1. cubic LaAlO3 (space group Pm-3m), -1.5% biaxial strain in the (110) plane: SCAN elastic strain energy 7.890 meV/atom, average in-plane stress (σxx + σyy)/2 (tensile > 0) -7.650 GPa
2. inverse perovskite SnCa3O, (001) biaxial strain, ε = +1.5%: DFT-PBE elastic strain energy 3.431 meV/atom, average in-plane stress (σxx + σyy)/2 (tensile > 0) 1.606 GPa
3. PtIrGeSi (space group Pm, monoclinic), (010) biaxial strain, ε = -1%: PET-OMat-S (machine-learned potential) elastic strain energy 1.966 meV/atom, average in-plane stress (σxx + σyy)/2 (tensile > 0) -2.091 GPa
4. AuLiO (space group Fddd, orthorhombic), -2.25% [100] uniaxial strain: optB88-vdW (remark: doubtful: it relaxed to a cell whose proportions differ from the given one's by over 8%) elastic strain energy 1.709 meV/atom, uniaxial normal stress (compression negative) -1.794 GPa
5. 1T-SnSSe, (0001) biaxial strain, ε = +0.5%: r2SCAN+D3(BJ) elastic strain energy 0.540 meV/atom, average in-plane stress (σxx + σyy)/2 (tensile > 0) 0.729 GPa
6. TiZrPb2O6 (space group Pmm2, orthorhombic), (010) biaxial strain, ε = +1%: DFT-r2SCAN elastic strain energy 1.237 meV/atom, average in-plane stress (σxx + σyy)/2 (tensile > 0) 1.826 GPa
7. AgLi4F5 (space group C2/m, monoclinic), (001) biaxial strain, ε = -1.5%: DFT-PBE elastic strain energy 1.627 meV/atom, average in-plane stress (σxx + σyy)/2 (tensile > 0) -1.641 GPa
8. monoclinic Li2SO4, -2% [010] uniaxial strain: RPBE elastic strain energy 0.823 meV/atom, uniaxial normal stress (compression negative) -1.001 GPa
9. GeSiO4 (space group Cmmm, orthorhombic), (001) biaxial strain, ε = +1.5%: DFT-PBE elastic strain energy 4.397 meV/atom, average in-plane stress (σxx + σyy)/2 (tensile > 0) 5.045 GPa
10. Al2GaYN4 (space group P-42m, tetragonal), strained +1.8% in shear between [110] and [001]: PET-MAD-S 1.6 (machine-learned potential) elastic strain energy 1.250 meV/atom, shearing stress (τ) 1.727 GPa
11. Ga4ZnCdO8 (space group F-43m, cubic), (110) in-plane biaxial strain of -3.6%, no out-of-plane cell relaxation: GFN1-xTB (tight binding) elastic strain energy 20.70 meV/atom, average in-plane stress (σxx + σyy)/2 (tensile > 0) -8.371 GPa
12. RuO4 (space group C2/c, monoclinic), (100) biaxial strain, ε = +0.75%: r2SCAN+D3(BJ) elastic strain energy -0.077 meV/atom, average in-plane stress (σxx + σyy)/2 (tensile > 0) 0.226 GPa
13. SiSn (space group C2/c, monoclinic), (001) biaxial strain, ε = -1%: MACE-MPA-0 (machine-learned potential) elastic strain energy 1.296 meV/atom, average in-plane stress (σxx + σyy)/2 (tensile > 0) -0.769 GPa
14. Ga3In2As5 (space group R3m, rhombohedral), (0001) biaxial strain, ε = +1.5%: PET-MAD-S 1.6+D3(BJ) (machine-learned potential) elastic strain energy 4.293 meV/atom, average in-plane stress (σxx + σyy)/2 (tensile > 0) 1.839 GPa
15. Ba2InNbO6 (space group P4/mmm), +1% biaxial strain in the (001) plane: revPBE elastic strain energy 2.318 meV/atom, average in-plane stress (σxx + σyy)/2 (tensile > 0) 2.566 GPa
16. Al2InN3 (space group Cm, monoclinic), (010) biaxial strain, ε = +3%: DFT-PBEsol elastic strain energy 23.01 meV/atom, average in-plane stress (σxx + σyy)/2 (tensile > 0) 10.15 GPa